Calculations on Ti2ZrBa3O9 [P-3m1] (+4.5% shear strain between [0001] and [1-100]) with DFT (PBEsol) yield a calculated band gap of 2.02 eV.